Simulation summary

Task: estimate the PET-OMAD-S (machine-learned potential) result for gallium at the antimony position (next to 6 Sb) in BiSb₃ [R3m, no. 160] (on 1 of 21 sublattice sites).
Answer: substitution energy 0.19 eV

Q: What does PET-OMat-S (machine-learned potential) give for Y substituting for Zr (site 2 of 2) in HfZr3O8 [P-4m2] (1 in 12)?
A: The substitution energy is 1.21 eV.